DFT results

ZnNiLa(10-10) slab (space group P-62m), 12.3 Å thin film by r²SCAN+rVV10 (remark: doubtful: it includes the strain energy of another functional's geometry) → surface energy per unit area 1.42 J/m2